First-principles data

formula & space group & case & theory & remark & result \\
\hline
amorphous phase of In-Ga-Zn-O with 5:1:3 cation stoichiometry & - & O atom (bonded to 3 In and 1 Zn; 2.98 Å from the defect) at an O vacancy holding two H (charge 0; as two H on metals; the missing O was bonded to 2 In and 1 Zn; nearest metals In at 2.1 Å, In at 2.1 Å, Zn at 2.2 Å, In at 3.2 Å and Zn at 3.2 Å) & DFT-r2SCAN & such values missed their lab check; a learned potential made the glass; the sign means little, as η is near 1 & C_Q(¹⁷O) 2.11 MHz; quadrupole asymmetry parameter η 0.93 \\
the gas-phase reaction ZrCp2I2 → ZrCp2I + I & - & - & a collision-limit estimate on CCSD(T)//PBE0-D3(BJ) & not checked against measurements & log10 of the upper-bound first-order rate constant (s⁻¹) in the high-pressure limit at 200 °C -15.0; log10 of the upper-bound first-order rate constant (s⁻¹) in the high-pressure limit at 300 °C -9.4; log10 of the upper-bound first-order rate constant (s⁻¹) in the high-pressure limit at 400 °C -5.5 \\
HfO$_{2}$($\bar{1}$11) (monoclinic, hydroxylated, 2.3 terminal OH nm⁻² + 2.3 bridging OH nm⁻²) & - & surface Hf atom (bonded to 6 O, and to O of the adsorbate; 1.6 Å below the adsorbate-free surface's top heavy atom) beside the adsorbed product of the step Ru(chd)(CO)3 → Ru(chd)(CO)2* + CO (chd = 1,3-cyclohexadiene), coverage 0.76 per nm² & r²SCAN ΔSCF on r²SCAN+rVV10 geometries & its lab check passed, but had no case like this; the product may have lower forms; less sure for a transition metal in a compound & E$_{B}$(Hf 4f7/2) − E$_{B}$(substrate Hf 4f7/2) 0.31 eV; initial-state Hf 4f7/2 chemical shift referenced to the substrate signal 0.27 eV; core-hole screening contribution to the Hf 4f7/2 BE shift relative to the substrate signal 0.04 eV \\
clean NiAl(110) & - & surface Ni atom (bonded to 6 Al and 4 Ni, and to Al of the adsorbate; 0.2 Å below the adsorbate-free surface's top heavy atom) beside intact adsorbed AlCl3, coverage 1.08 per nm² & r²SCAN ΔSCF on r²SCAN+rVV10 geometries & its lab check passed, but had no case like this & BE(Ni 2p3/2) relative to the Fermi edge with single-line experimental calibration 853.25 eV; E$_{B}$(Ni 2p3/2) − E$_{B}$(substrate Ni 2p3/2) 0.37 eV; initial-state Ni 2p3/2 chemical shift referenced to the substrate signal 0.32 eV; core-hole screening contribution to the Ni 2p3/2 BE shift relative to the substrate signal 0.05 eV \\
InGaZnO$_{4}$ quenched into the amorphous state at 270 K ps⁻¹ & - & Zn atom (bonded to 4 O at 1.90 to 2.11 Å) (the higher in coupling of 2 such), defect-free, quenched sample 2 & HSE06 on r²SCAN geometries & such values missed their lab check; a learned potential made the glass & zinc-67 quadrupolar coupling C_Q 39.8 MHz \\
interfacial Al at coincident Cu(111)/3C-SiC($\bar{1}$$\bar{1}$$\bar{1}$) (C-terminated) & - & substituting on the most open Cu site, one solute atom per 0.72 nm², matched at 13:9 surface cells, rotated by 13.9°, SiC strained by -1.4% and -1.4% & DFT-r2SCAN & not checked against measurements; an idealized interface, with no sites tried inside the SiC & E$_{seg}$ vs. substitutional solute in bulk Cu (E$_{seg}$ < 0: segregation favored) -0.03 eV \\
the aqueous conversion of [Cu(SO4)2(H2O)4]²⁻ (octahedral, doublet, ligand bound by 2 sulfuryl O) to [Cu(SO4)2(H2O)2]²⁻ (square pyramidal, doublet, ligand bound by 3 sulfuryl O) & - & balanced by liquid water; ligand, in any protonation state: sulfate & LC-ωPBE-D3(BJ)/SMD//B3LYP-D4 with no outer waters & not checked against measurements & ΔG⦵ at 25 °C -16.0 kJ mol⁻¹ \\
amorphous carbon hydrogenated to 36 at.% H (model composition C$_{96}$H$_{54}$) & - & one triplet O2 molecule, at one cell's bottleneck, in a ring of 21 C atoms, centred 1.44 Å from the nearest atom of the undisturbed glass, closest contact O to H 1.94 Å & r²SCAN+rVV10 & not checked against measurements; the glass is a bond-switching model; the search can miss sites where the gas takes an electron or reacts & activation energy of permeability (peak of the lowest-barrier path across the glass, gas-phase reference) 0.95 eV; zero-point contribution to the permeation barrier 0.04 eV \\
ring-to-chain isomerization of adsorbed C6 on Si-terminated CoSi$_{2}$(111) & - & chain-C6: a chain of bare carbon atoms, ring-C6: a ring of bare carbon atoms & harmonic transition-state theory on rev-vdW-DF2 & this method missed its lab check on barriers & log10 k$_{fwd}$ (s⁻¹) at 200 °C 7.3; log10 k$_{fwd}$ (s⁻¹) at 300 °C 8.3; log10 k$_{fwd}$ (s⁻¹) at 400 °C 9.1 \\
a shorted capacitor of tetragonal (P4mm) PbTiO3 (001) between Pt(001) electrodes & - & 16 cation planes thick, ending in TiO2 below and PbO above, fcc Pt strained to fit the film, abrupt single-domain model, polarized toward the top interface, planes counted from the interface that the polarization points away from & r²SCAN+rVV10 & not checked against measurements & layer-resolved density of states at E$_{F}$ for cation layer 1 0.038 per eV per cation; layer-resolved density of states at E$_{F}$ for cation layer 2 0.0033 per eV per cation; layer-resolved density of states at E$_{F}$ for cation layer 3 0.00088 per eV per cation; layer-resolved density of states at E$_{F}$ for cation layer 4 7.1e-05 per eV per cation; layer-resolved density of states at E$_{F}$ for cation layer 5 2.4e-05 per eV per cation; layer-resolved density of states at E$_{F}$ for cation layer 6 4.8e-06 per eV per cation \\
Si$_{2}$H$_{6}$/cubic TaN(100) adsorption system (bare surface, distorted) & - & coverage 0.65 per nm², intact & r²SCAN+rVV10 & distant slab atoms move, so it may depend on the cell's size; the thin slab distorts; the surface is metastable, as it has a lower form; at best metastable, as a reacted form is lower in r2SCAN+rVV10 & adsorption-induced deformation energy of the surface 0.44 eV; deformation energy of the adsorbate 3.22 eV; E$_{int}$ between the deformed adsorbate and surface -5.17 eV; nonlocal dispersion contribution to the adsorption energy -0.43 eV \\
Hf$_{0.5}$Zr$_{0.5}$O$_{2}$ in the tetragonal P42/nmc phase with 6.25% cerium substitution on the cation sublattice & - & stress-free, one quasi-random Hf15Zr15Ce2O64 cell & DFT (LDA) & - & shortest lattice parameter of the pseudocubic cell 5.037 angstrom; intermediate pseudo-cubic cell parameter 5.044 angstrom; maximum pseudocubic lattice parameter 5.118 angstrom \\
gas-phase dissociation GaF3(py) → GaF3 + pyridine & - & py: pyridine & PBE0-D3(BJ)//ωB97X-D3(BJ) & not checked against measurements & bond dissociation energy at 0 K 1.72 eV \\
bimolecular gas-phase insertion step SiF$_{2}$ + WF$_{6}$ → W(SiF$_{3}$)F$_{5}$ & - & - & transition-state theory with Eckart tunneling on ωB97M-V//ωB97X-D3(BJ) (ωB97X-V for some structures) & this method missed its lab check on rates; may be far slower at low pressure & log₁₀ of the second-order rate constant (cm³ molecule⁻¹ s⁻¹) in the infinite-pressure limit at 100 °C -22.1; log₁₀ of the second-order rate constant (cm³ molecule⁻¹ s⁻¹) in the infinite-pressure limit at 200 °C -20.3; log₁₀ of the second-order rate constant (cm³ molecule⁻¹ s⁻¹) in the infinite-pressure limit at 300 °C -19.2; log₁₀ of the second-order rate constant (cm³ molecule⁻¹ s⁻¹) in the infinite-pressure limit at 400 °C -18.4 \\
2×1-reconstructed Si(001), otherwise H-terminated & - & reaction PH3(g) → PH2* + H* (dissociative adsorption) at neighbouring atoms of two dimers in one row (bare Si and bare Si), 2.36 nm² cell & r²SCAN+rVV10 & - & transition-state interatomic distance of the P–Si bond made in the reaction 2.26 angstrom; transition-state interatomic distance of the H–Si bond made in the reaction 2.10 angstrom; TS bond length of the P–H bond that is cleaved 1.56 angstrom; lower limit of the transition-state imaginary frequency 343 cm-1 \\
gas-phase dissociative ionization e⁻ + Ir(C4H6) → Ir + 1,3-C4H6⁺ + 2 e⁻ & - & ligand: butadiene & r²SCAN-D4//ωB97X-D3(BJ) & not checked against measurements; includes a large, rough spin-orbit shift & 0 K thermochemical limit for the reaction 11.14 eV \\
neutral hydrolysis of the Ge-F bond of [GeF$_{4}$-F]⁻ in water & - & 3 further explicit waters, in pure water, associative path & ωB97M-V/SMD//B3LYP-D4 & this method missed its lab check & Gibbs energy change ΔG for forming the prereaction complex from the separated reactants at 25 °C 21.6 kJ mol⁻¹; Gibbs free energy of the first transition state (Ge-O bond formation) relative to the separated reactants at 25 °C 29.0 kJ mol⁻¹; Gibbs free energy of the first intermediate (adduct) relative to the separated reactants at 25 °C -28.3 kJ mol⁻¹; ΔG(separated reactants → adduct Int2) at 25 °C -8.7 kJ mol⁻¹; G$_{rel}$ of the 3rd TS (Ge–F bond scission with H transfer, T = 25 °C, zero at isolated reactants) 33.3 kJ mol⁻¹; ΔG(separated reactants → product complex) at 25 °C -2.8 kJ mol⁻¹ \\
rutile SnO2 & P42/mnm & interstitial Ta & r²SCAN with HSE06 band edges + a hydrogenic model with r²SCAN's band mass & a lower state may be missing; spin-orbit coupling matters here, and is left out; less sure for a partly filled d or f shell; the host's gap may be too narrow & (2+/+) thermodynamic transition level above the valence band edge 2.75 eV; (2+/+) thermodynamic transition level below the conduction band edge 0.10 eV; (+/0) thermodynamic transition level above the valence band edge 2.83 eV; (+/0) thermodynamic transition level below the conduction band edge 0.02 eV \\
free pair of neutral silicon and zinc atoms & - & lowest electronic state found, relative to the separate atoms & scalar-relativistic LDA & not checked against measurements & E$_{int}$ at R = 1.1 Å 38.48 eV; E$_{int}$ at R = 1.2 Å 25.15 eV; E$_{int}$ at R = 1.3 Å 16.39 eV; E$_{int}$ at R = 1.4 Å 10.44 eV; E$_{int}$ at R = 1.5 Å 6.346 eV; E$_{int}$ at R = 1.6 Å 3.535 eV \\
one Cl atom replacing one O atom in amorphous In-Zn oxide (In:Zn atomic ratio 1:1) & - & at an O site originally bonded to Zn at 1.93 Å, In at 2.11 Å, In at 2.13 Å, In at 2.62 Å & DD-PBE0 & a learned potential made the glass; not checked against measurements; one site in one model; includes a lasting rearrangement of the glass & reaction energy for filling the oxygen vacancy with ½Cl$_{2}$ (charge state 0 → +1, Fermi level at the CBM, negative if favorable) -2.24 eV; reaction energy for filling the oxygen vacancy with ½Cl$_{2}$ (charge state +2 → +1, Fermi level at the CBM, negative if favorable) -2.81 eV \\
gas-phase dissociation AlH(OtBu) → AlH + OtBu & - & - & PBE0-D3(BJ)//ωB97X-D3(BJ) & not checked against measurements & bond dissociation energy at 0 K 3.49 eV \\
Ge$_{4}$Se$_{3}$S & P$\bar{1}$, No. 2 & interstitial As atom, an ordered alloy, in the growth that favours it most, with chemical potentials relative to the elements of -0.16 eV for As & r²SCAN+rVV10 with HSE06 band edges & a lower state may be missing; not checked against measurements & E$_{f}$(q = +3, E$_{F}$ = E$_{VBM}$) 1.45 eV; E$_{f}$(q = +2, E$_{F}$ = E$_{VBM}$) 1.60 eV; E$_{f}$(q = +1, E$_{F}$ = E$_{VBM}$) 1.75 eV; E$_{f}$(q = 0, E$_{F}$ = E$_{VBM}$) 2.14 eV; E$_{f}$(q = -1, E$_{F}$ = E$_{VBM}$) 2.21 eV; E$_{f}$(q = -3, E$_{F}$ = E$_{VBM}$) 5.88 eV \\
reaction Ti(CH3)Cl3(g) + 21/4 SiH3Cl(g) → TiSi2(s) + SiCl3CH3(g) + 3/4 SiHCl3(g) + 3/2 SiCl2(g) + 15/2 H2(g) & - & - & ωB97M(2) with measured sublimation enthalpies and rev-vdW-DF2's formation energy of the solid & the same calculation in ωB97M-V missed its lab check & reaction enthalpy ΔH at T = 298 K -0.03 eV \\
an isolated pair of neutral Na and Mg atoms & - & lowest electronic state found, positive if the Mg end is positive & scalar-relativistic r²SCAN & - & dipole at 2.4 Å internuclear separation -1.19 D; dipole at 2.6 Å internuclear separation -1.38 D; dipole at 2.8 Å internuclear separation -1.49 D; dipole at 3 Å internuclear separation -1.53 D \\
bare Si0.5Ge0.5(100), with buckled dimers (p(2×2)) & - & O atom (bonded to C, and to Si of the surface) of intact adsorbed acetic acid, coverage 0.82 per nm² & r²SCAN on r²SCAN+rVV10 geometries & one random arrangement of the alloy & Bader charge on O in the ground state -1.36 e \\
transition state of the gas-phase oxidative addition Ir(C2H4)Cp + CH3CH2I → Ir(C2H4)(C2H5)CpI & - & singlet path & ωB97X-D3(BJ) & - & C-I distance (breaking bond) 2.41 angstrom; Mayer bond order of the breaking C–I bond 0.70; forming Ir–C bond length 2.73 angstrom; Mayer bond order of the forming Ir-C bond 0.23; forming Ir–I bond length 2.67 angstrom; Mayer bond order of the forming Ir-I bond 0.51 \\
gallium zinc oxide (amorphous, 1 Ga per 2 Zn) & - & H atom (neighbours Zn at 1.71 Å (which has 3 O), Zn at 1.75 Å (3 O); nearest O at 2.94 and 3.08 Å) at an O vacancy holding one H (charge +1; as H on metal; the missing O was bonded to 4 Zn; nearest metals Zn at 1.8 Å, Zn at 2.0 Å, Zn at 2.5 Å, Zn at 3.0 Å and Ga at 3.0 Å) & HSE06 on r²SCAN geometries & such values missed their lab check, which had only other elements; a learned potential made the glass & C_Q (e²qQ/h) of ²H 0.061 MHz; quadrupole asymmetry parameter η 0.25 \\
CH$_{3}$CH$_{2}$CH$_{2}$CH$_{2}$/Pt(111) & - & - & rev-vdW-DF2 & - & shortest C-Pt distance (adsorbate C, surface Pt) 2.10 angstrom; C–C bond distance in the adsorbate 1.52 angstrom \\
first intermediate in the aqueous cleavage of the Zr-O bond of Zr(OH)3-OZr(OH)3 (a cluster model of ZrO2) by two HF & - & 3 further explicit waters, etchant at 1 mol/L, its parts already together, a path on which the metal first binds the new group; at this point: with the bond whole and a new group other than water on the metal & ωB97M-V/SMD//B3LYP-D4 & - & bond order (Wiberg) of the Zr–O linkage to the departing fragment 0.42; IAO partial charge of the central Zr 1.78 e; partial charge on the leaving oxygen from intrinsic atomic orbital analysis -0.82 e; Zr-F Wiberg bond order (new bond) 0.61 \\
clean RuAl(110) & - & O atom (bonded to C, and to Ru of the surface; one of 4 alike) of intact adsorbed Cr(CO)6, coverage 1.00 per nm² & PBEsol ΔSCF on r²SCAN+rVV10 geometries & its lab check passed, but had no case like this; at best metastable, as a reacted form is lower & BE(O 1s) relative to the Fermi edge with single-line experimental calibration 531.04 eV \\
CH$_{3}$CH$_{2}$CH$_{3}$/Rh(211) & - & - & r²SCAN+rVV10//rev-vdW-DF2 & the same calculation in rev-vdW-DF2 missed its lab check on binding energies; the slab's lower magnetic state isn't used & harmonic free energy of adsorption at 10 Pa and 200 °C 0.36 eV; harmonic free energy of adsorption at 10 Pa and 300 °C 0.58 eV; harmonic free energy of adsorption at 10 Pa and 400 °C 0.81 eV \\
Cr diffusion along the Σ5 (310)[001] symmetric tilt grain boundary in fcc Au & - & - & RPBE & the same calculation in r2SCAN missed its lab check; may depend on the cell's width; metastable, as the host can rebuild around the defect & segregation energy from the Au lattice interior, most stable bulk site as reference (negative = stable segregation) -0.01 eV \\